Calculations on SiH2Cl2 adsorbed on Si(100)-(2×1), with one OH and one H on each dimer, and every OH on the same side of the row (coverage 0.85 per nm², intact) with r2SCAN+rVV10 (remark: not checked against measurements) yield an E$_{slab}$+ads − E$_{slab}$ − E$_{ads}$,free of -0.46 eV.
Calculations on MoO2Br2 adsorbed on Si-terminated tetragonal MoSi2(112) precovered with 12.1 O per nm² (1.24 nm² cell) with RPBE//rev-vdW-DF2 (remark: the same calculation in rev-vdW-DF2 missed its lab check on clean surfaces; the surface itself rearranges; the layer rearranges into a higher form than its reference, and a lower one may exist; it may split as it lands; the layer has a lower arrangement that the search missed; may include a further rebuilding of the surface) yield a chemisorption or physisorption energy (negative if bound) of -0.66 eV.
Calculations on CH$_3$NHCHCH$_2$_ads on nickel (111) with rev-vdW-DF2 (remark: this method missed its lab check) yield a chemisorption or physisorption energy (negative if bound) of -1.54 eV and a formation energy relative to CH$_4$(g), NH$_3$(g) and H$_2$(g) of 2.06 eV.
Calculations on CO adsorbed on N-terminated ε-TaN(10-11) with r2SCAN+rVV10//rev-vdW-DF2 (remark: the same calculation in rev-vdW-DF2 missed its lab check) yield a chemisorption or physisorption energy (negative if bound) of -2.15 eV and a formation energy relative to CH$_4$(g), H$_2$O(g) and H$_2$(g) of 0.92 eV.
With r2SCAN+rVV10, we obtain for dicobalt hexacarbonyl tert-butylacetylene adsorbed on α-cristobalite SiO2(101) with 4.9 single silanols per nm² (non-dissociative adsorption, θ = 0.61 nm⁻²) (remark: this method missed its lab check) an E$_{slab}$+ads − E$_{slab}$ − E$_{ads}$,free of -0.88 eV.
With RPBE-D3//r2SCAN+rVV10, we obtain for aniline adsorbed on Ge(100)-(2×1), with one H on each dimer atom (non-dissociative adsorption, θ = 0.78 nm⁻²) (remark: not checked against measurements) an E$_{slab}$+ads − E$_{slab}$ − E$_{ads}$,free of -0.39 eV.
With HSE06-D3//r2SCAN+rVV10, we obtain for atomic H adsorbed on fluorinated rutile TiO2(110), with 5.2 terminal F and 5.2 bridging F per nm² (coverage 0.87 per nm²) (remark: not checked against measurements; a self-trapped state could be lower; the gap nearly closes, so it's sensitive to the cell and method; depends on the slab's thickness; the surface is metastable, as it has a lower form) an E$_{slab}$+ads − E$_{slab}$ − E$_{ads}$,free of -2.61 eV and an E(adsorbate/surface) − E(surface) − ½E(H$_2$) of -0.35 eV.
With rev-vdW-DF2//r2SCAN+rVV10, we obtain for clean beta-phase Si$_3$N$_4$(0001) substrate after OH adsorption (non-dissociative adsorption, θ = 0.67 nm⁻²) (remark: not checked against measurements; the surface is metastable, as it has a lower form) an E$_{slab}$+ads − E$_{slab}$ − E$_{ads}$,free of -4.44 eV.
With optB88-vdW//rev-vdW-DF2, we obtain for HF_ads on iridium (111) (remark: the same calculation in rev-vdW-DF2 missed its lab check) a chemisorption or physisorption energy (negative if bound) of -0.19 eV.
With RPBE-D3//r2SCAN+rVV10, we obtain for atomic N adsorbed on Si0.5Ge0.5(100)-(2×1), with one H on each dimer atom (adsorbate density 0.82 nm^-2) (remark: not checked against measurements; one random arrangement of the alloy; at best metastable, as a reacted form is lower in r2SCAN+rVV10; a bond of the surface opens) an E$_{slab}$+ads − E$_{slab}$ − E$_{ads}$,free of -4.26 eV and an E(adsorbate/surface) − E(surface) − ½E(N$_2$) of 0.80 eV.
With r2SCAN+rVV10//rev-vdW-DF2, we obtain for AlH$_2$(hfac)* on Rh(111) (hfac: hexafluoroacetylacetonate) (remark: the same calculation in rev-vdW-DF2 missed its lab check; some starts fell apart, so it may be short-lived; the slab's lower magnetic state isn't used) a chemisorption or physisorption energy (negative if bound) of -3.94 eV and a formation energy with Al(s), H$_2$O(g), CH$_4$(g), HF(g) and H$_2$(g) as reference species of 5.65 eV.
With r2SCAN+rVV10//rev-vdW-DF2, we obtain for RuO4 adsorbed on Al-terminated RuAl(100) (remark: the same calculation in rev-vdW-DF2 missed its lab check; the surface itself rearranges) a chemisorption or physisorption energy (negative if bound) of -8.28 eV and an E$_{form}$ (ref. Ru(s), H$_2$O(g), H$_2$(g)) of -1.10 eV.
Calculations on atomic Cl adsorbed on bare tetragonal SrTiO3(001), TiO2-ended (adsorbate density 0.83 nm^-2) with rev-vdW-DF2//r2SCAN+rVV10 (remark: not checked against measurements; a self-trapped state could be lower; the gap nearly closes, so it's sensitive to the cell and method; the real surface's reconstruction is left out) yield an E$_{slab}$+ads − E$_{slab}$ − E$_{ads}$,free of -2.02 eV and an E(adsorbate/surface) − E(surface) − ½E(Cl$_2$) of -0.61 eV.
Calculations on Al(C$_2$H$_5$)$_2$(acac) on Al/Co-terminated CoAl(110) (acac: acetylacetonate) with RPBE//rev-vdW-DF2 (remark: the same calculation in rev-vdW-DF2 missed its lab check; the program warned about an electronic state) yield a chemisorption or physisorption energy (negative if bound) of 0.62 eV and a ΔE$_f$ [Al(s), CH$_4$(g), H$_2$O(g), H$_2$(g) reference] of 8.34 eV.
With rev-vdW-DF2, we obtain for Ru(EtCp)2 adsorbed on Ru(0001) precovered with 0.6 (EtCp) per nm² (1.59 nm² of surface per periodic cell) (remark: this method missed its lab check on clean surfaces) a chemisorption or physisorption energy (negative if bound) of -1.28 eV and a ΔE$_{ads}$ relative to the clean surface (positive = weaker adsorption) of 0.17 eV.
Calculations on CH$_4$(ads) on θ-CuAl$_2$(001) (Al-term., 4.1 CH$_3$/nm² preadsorbed) (1.46 nm² of surface per periodic cell) with RPBE//rev-vdW-DF2 (remark: the same calculation in rev-vdW-DF2 missed its lab check on clean surfaces; the surface itself rearranges) yield a chemisorption or physisorption energy (negative if bound) of -0.02 eV and a ΔE$_{ads}$ relative to the clean surface (positive = weaker adsorption) of -0.07 eV.
Calculations on SiI$_3$N(CH$_3$)$_2$(ads) on NbSi$_2$(10$\bar{1}$2) with Si termination with RPBE//rev-vdW-DF2 (remark: the same calculation in rev-vdW-DF2 missed its lab check) yield a chemisorption or physisorption energy (negative if bound) of 0.55 eV and a formation energy referenced to gas-phase CH$_4$, NH$_3$, SiH$_4$, HI and H$_2$ of 0.76 eV.
With rev-vdW-DF2, we obtain for Al(Me-amd)(CH3)2 adsorbed on Cu(111) (Me-amd: N,N'-dimethylacetamidinate) (remark: this method missed its lab check) a chemisorption or physisorption energy (negative if bound) of -0.95 eV and a ΔE$_f$ [Al(s), CH$_4$(g), NH$_3$(g), H$_2$(g) reference] of 3.64 eV.
Calculations on HBr/hydroxylated bixbyite Y$_2$O$_3$(111), bridging OH density 3.1 nm⁻² (non-dissociative adsorption, θ = 0.52 nm⁻²) with ωB97M-V//r2SCAN+rVV10 (remark: not checked against measurements; at best metastable, as a reacted form is lower in r2SCAN+rVV10) yield an E$_{slab}$+ads − E$_{slab}$ − E$_{ads}$,free of -0.41 eV.
Calculations on cyclo-[CH$_2$CH$_2$CH$_2$CH$_2$CH$_2$CH$_2$] on Si-terminated Mo$_3$Si(110) with optB88-vdW//rev-vdW-DF2 (remark: the same calculation in rev-vdW-DF2 missed its lab check) yield a chemisorption or physisorption energy (negative if bound) of -0.63 eV and an energy of formation from CH$_4$(g) and H$_2$(g) of 3.20 eV.
With RPBE//rev-vdW-DF2, we obtain for cyclo-[CH(SiI$_3$)CHCHCHCH] on Si-terminated TaSi$_2$(10$\bar{1}$2) (remark: the same calculation in rev-vdW-DF2 missed its lab check) a chemisorption or physisorption energy (negative if bound) of 0.14 eV and a ΔE$_{form}$ (ref. HI(g), SiH$_4$(g), CH$_4$(g), H$_2$(g)) of 5.01 eV.
Calculations on SiMe3Cl adsorbed on fluorinated monoclinic HfO2(-111), with 18.3 F per nm² (non-dissociative adsorption, θ = 0.76 nm⁻²) with RPA@PBEsol//r2SCAN+rVV10 (remark: not checked against measurements; the surface is metastable, as it has a lower form; a bond of the surface opens) yield an E$_{slab}$+ads − E$_{slab}$ − E$_{ads}$,free of -0.64 eV.
With HSE06-D3//r2SCAN+rVV10, we obtain for BMe3 adsorbed on bare α-Al2O3(0001) (non-dissociative adsorption, θ = 0.73 nm⁻²) (remark: not checked against measurements) an E$_{slab}$+ads − E$_{slab}$ − E$_{ads}$,free of -0.97 eV.
With RPBE//rev-vdW-DF2, we obtain for CH$_3$Br adsorbed on C54-TiSi$_2$(111) with Si termination (remark: the same calculation in rev-vdW-DF2 missed its lab check) a chemisorption or physisorption energy (negative if bound) of 0.19 eV and a formation energy relative to CH$_4$(g), HBr(g) and H$_2$(g) of 1.03 eV.